Computed values

| compound | space group | system | method | remark | result |
|---|---|---|---|---|---|
| supported Sb_3 cluster on W(110) with a half-monolayer (2×1) adlayer of O in 3-fold hollows | - | lowest form found, unreacted with the surface | RPBE | the same calculation in r2SCAN+rVV10 missed its lab check; a much lower form may have been missed | average adatom–adatom binding energy per atom of the cluster, isolated-adatom reference (positive = attractive) -0.05 eV; E_detach (one atom to an isolated adatom) -0.06 eV; average binding energy per atom of the supported cluster, free-atom reference (positive = bound) 2.61 eV |
| amorphous SiO2 with 4.1 OH per nm² | - | band of the umbrella of CH3 bonded to Si (2 modes per cell) at the reacting site after the step O-H* + SiMe3(NEt2) → O-SiMe2(NEt2)* + CH4, 1.5 nm² cell | PBEsol | not checked against measurements; one small patch, and a learned potential made the glass; the product may have lower forms; rough, from few k-points | infrared intensity per cell, sum of the two in-plane polarizations 65 km/mol |
| NO adsorbed on Mo(110) precovered with 1.1 PhMe per nm² | - | 1.75 nm² cell | rev-vdW-DF2 | - | minimum bond length from adsorbed-species nitrogen to surface molybdenum 1.99 Å; minimum bond length from adsorbed-species oxygen to surface molybdenum 2.06 Å; adsorbate N–O bond length 1.49 Å |
| excess oxygen atom in a-Ni55W45 | - | in one cell, at the most stable site, with nearby atoms W 2.06, W 2.19, W 2.21, W 2.23, W 2.46 Å away, without zero-point energy | RPBE on rescaled r2SCAN geometries | not checked against measurements; the glass itself settled at a site, which makes this unsure; a cell of the glass isn't fully settled; a most stable site has a host atom moved to another place, and a lower one may have been missed; a learned potential made the glass | solution energy E_sol at the lowest-energy site (per atom, referenced to triplet O2 gas) -2.05 eV |
| dissociation of adsorbed Ir(CH2CHCH2)(CO)3 into adsorbed Ir(CH2CHCH)(CO)3 and H on H-precovered Ir(211) (5.5 H atoms per nm²) | - | 1.82 nm² cell | harmonic transition-state theory on rev-vdW-DF2 | this method missed its lab check on clean surfaces' barriers; may be too fast, as any rise to the separated fragments isn't counted | log10 of the reactive uptake coefficient at 300 °C, excluding site blocking by the layer 0.0 |
| polar Pca2₁ phase of ZrO2 with 12.5 cat.% Sc and 6.25 cat.% Mo | - | stress-free, one quasi-random Zr26Sc4Mo2O64 cell, single domain, axis 1 the long one and 3 along the polarization as counted from fluorite | r2SCAN | not checked against measurements | piezoelectric strain coefficient d33,f of a laterally clamped film, along c -6.08 pm/V |
| 2H-MoS2 | #194 | O–W complex (O_S–W_Mo), 2H polytype, at the measured lattice, charge 0, atom: W with 1 O at 2.05 Å and 5 S at 2.39 to 2.41 Å, part of the defect | HSE06 ΔSCF on r2SCAN geometries | such values missed their lab check, which had only other elements | W 4f core-level shift with respect to W_Mo in the 0 charge state 0.28 eV |
| amorphous InGaZnO_x (In/Ga/Zn molar ratio 3/2/1) | - | In atom (bonded to 6 O; 3.72 Å from the defect) at an O vacancy holding one H (charge -1; as H on metal; the missing O was bonded to 1 In, 1 Ga and 1 Zn; nearest metals In at 1.7 Å, Ga at 1.8 Å, Ga at 2.7 Å, Ga at 3.1 Å and In at 3.7 Å) | HSE06 on r2SCAN geometries | such values missed their lab check, which had only other elements; a learned potential made the glass; metals trap two of the electrons, and in HSE06 such forms are almost never as stable as charge +1; includes a lasting rearrangement of the glass | quadrupole coupling constant C_Q of ¹¹⁵In 128 MHz |
| Rh(111)/Pca2_1-Hf0.5Zr0.5O2(111)/Rh(111) junction in short circuit | - | 6 cation planes thick, ordered alloy, fcc Rh strained to fit the film, abrupt single-domain model, polarization counted from cubic fluorite, with 1/2 O removed and 1/2 F added for each outermost cation at its top interface | PBEsol with a finer k-mesh on r2SCAN+rVV10 geometries | not checked against measurements | energy difference between the two polarisation directions (upward minus downward) 0.01 J/m^2 |
| diamond-cubic Ge | #227 | Al–S complex (Al_Ge–S_Ge), net spin 0 μB at charge +1 and 1 μB at charge 0 | r2SCAN | depends on the cell's size; this method missed its lab check | (+1/0) donor level above the valence band 0.27 eV; donor ionization energy (+1/0) 0.17 eV |
| amorphous In-Ga-Zn oxide (In:Ga:Zn = 1:3:6) | - | Ga atom (with a share of the trapped electrons; neighbours O at 1.91, 1.92 and 1.96 Å; nearest metal Zn at 2.49 Å; 1.54 Å from the defect) at an O vacancy with one H 2.9 Å away (charge -1; as H on metal; the missing O was bonded to 1 Ga and 2 Zn; the metals nearest to the vacant site are Ga at 1.5 Å, Zn at 1.7 Å, Zn at 1.8 Å, Zn at 2.7 Å and Ga at 3.3 Å) | HSE06 ΔSCF on r2SCAN geometries | not checked against measurements; a learned potential made the glass; metals trap two of the electrons, and in HSE06 such forms are almost never as stable as charge +1; without the cell's charged background, about 0.2 eV higher per unit of positive charge | ΔBE(Ga 2p) relative to the Ga mean in the defect-free film -0.52 eV |
| wurtzite AlN | #186 | vacancy–vacancy complex (V_Al–V_N), net spin 1 μB at charge -1 and 0 μB at charge -2 | HSE06 + one-dimensional multiphonon theory | the carrier changes its orbital on the way; from an extrapolated curve; other routes probably dominate; such values missed their lab check badly, and real capture can be far faster | direct nonradiative multiphonon hole capture cross section at T = 300 K, initial charge state -2 1.6e-18 cm²; direct nonradiative multiphonon hole capture cross section at T = 150 K, initial charge state -2 9.5e-19 cm²; direct nonradiative multiphonon hole capture cross section at T = 450 K, initial charge state -2 4.3e-18 cm²; hole trapping coefficient at 300 K via direct multiphonon emission, trap charge state -2 prior to capture 1.4e-11 cm³/s; thermal activation energy of σ_p near 300 K, hole capture by the defect in charge state -2 0.05 eV |
| monoclinic ZrO2 | P21/c | Cl on O's site next to Ta on Zr's site, charge +1, spin 1/2, on the O site with 3 Zr at a mean 2.09 Å, about C1 symmetry, nucleus: Zr with 7 O at 2.05 to 2.26 Å, 3.49 Å from the atom with the most spin | r2SCAN on HSE06 geometries | - | spin density integrated over the atom's Voronoi cell 0.011 electrons |
| non-crystalline Ga-Zn oxide of metal composition Ga:Zn = 2:1 | - | O atom (bonded to 2 Ga and 2 Zn; 2.82 Å from the defect) at an O vacancy (charge +2; the missing O was bonded to 2 Ga and 1 Zn; nearest metals Zn at 2.4 Å, Ga at 2.5 Å, Ga at 2.8 Å, Ga at 2.9 Å and Zn at 3.3 Å) | HSE06 on r2SCAN geometries | such values missed their lab check; a learned potential made the glass | ¹⁷O quadrupolar coupling constant C_Q -2.37 MHz |
| diamond cubic Si | #227 | Se–O complex (Se_Si–O_i), charge +1, spin 1/2, about Cs symmetry, nucleus: Si with 3 Si at 2.33 to 2.35 Å and 1 Se at 2.59 Å, with the most spin, mean of 2 alike | PBEsol on HSE06 geometries | probably depends on the cell's size; the isotropic part lacks core polarization | ²⁹Si Fermi contact term -35.0 MHz; b(²⁹Si) (A∥ = a + 2b) -13.8 MHz |
| non-crystalline In-Ga oxide of metal composition In:Ga = 2:1 | - | O atom (bonded to 3 In; to 4 In without the defect; 3.84 Å from the defect) at an O vacancy (charge +2; the missing O was bonded to 4 In; nearest metals In at 2.2 Å, In at 2.3 Å, In at 2.3 Å, In at 2.5 Å and In at 3.6 Å) | HSE06 on r2SCAN geometries | such values missed their lab check; a learned potential made the glass | ¹⁷O quadrupolar coupling constant C_Q -4.48 MHz |
| the aqueous equilibrium [Ru(CH2N5)(H2O)5]⁺ + CH2N5⁻ ⇌ [Ru(CH2N5)2(H2O)4] + H2O | - | ligand, in any protonation state: 5-aminotetrazolate | ωB97M-V/C-PCM//B3LYP-D4 with no outer waters | the same calculation in ωB97M-V/SMD missed its lab check | log stability constant (log₁₀ K) at 25 °C 12.6 |
| amorphous InGaZnO_x (In/Ga/Zn molar ratio 2/1/3) | - | O atom (of a hydroxyl; neighbours Zn at 2.02 Å (which has 5 O), In at 2.17 Å (6 O), Zn at 2.18 Å (5 O); H at 0.981 Å; 0.98 Å from the defect) at interstitial H (charge +1; as a hydroxyl; nearest metals Zn at 2.4 Å, Ga at 2.4 Å, In at 2.4 Å, Zn at 2.6 Å and In at 2.7 Å) | r2SCAN | such values missed their lab check; a learned potential made the glass; includes a lasting rearrangement of the glass | ¹⁷O quadrupolar coupling constant C_Q -4.74 MHz; EFG asymmetry parameter η 0.73 |
| ordered Ga0.25Al0.75P | #215 | Si dopant on a P site (Si_P), an ordered alloy | r2SCAN with HSE06 band edges | this method missed its lab check | (+1/0) donor level above the valence band 0.25 eV; donor ionization energy (+1/0) 2.05 eV; acceptor ionization energy (0/−1) 0.74 eV; (0/−1) acceptor level below the conduction band 1.57 eV |
| gaseous TaF2Cl3 | - | name: trichlorodifluorotantalum | binary-encounter-Bethe (BEB) theory on Hartree-Fock orbitals with an ωB97M-V threshold | not checked against measurements | total electron impact ionisation cross-section at 15 eV 0.713 Å² |
| a single Bi adatom on bare InAs(110) | - | - | r2SCAN+rVV10 | this method missed its lab check on metal adatoms | adsorption energy relative to the free atom (negative = bound) -1.729 eV |
| H/4H-SiC(0001) at a coverage of one H on every surface Si site | - | etch step (*C)3Si• + Br2(g) → (*C)3SiBr + Br(g) (the dangling bond taking Br from Br2), 0.98 nm² cell | HSE06-D3(BJ)//r2SCAN+rVV10 with a ωB97M-V cluster correction | not checked against measurements; on the hexagonally stacked one of this polytype's two terraces; without the halogen atom's spin-orbit coupling | ΣE(isolated products) − ΣE(isolated reactants) -2.40 eV; energy of the adsorbed products relative to the separated reactants -2.62 eV |
| the reaction Si3H8* → SiH3SiH2* + SiH3* on Si-terminated tetragonal MoSi2(112) precovered with 1.8 C6H6 per nm² | - | 1.65 nm² cell | RPBE//rev-vdW-DF2 | only an estimate, as no saddle converged; the reactant is unbound in this method, so this means little | energy barrier for the surface reaction from the adsorbed initial state 0.88 eV |
| interstitial B near the interface of amorphous HfO2 on amorphous InGaZn4O7 | - | 1.3 Å into the amorphous InGaZn4O7 from interface 2, bonded to 4 O at charge +3, Fermi level at the VBM of amorphous InGaZn4O7, against α-rhombohedral B | HSE06 | one site in one model; includes a wider rearrangement of the stack; not converged with the cell's size; not checked against measurements | E_form(q = +3) -11.34 eV |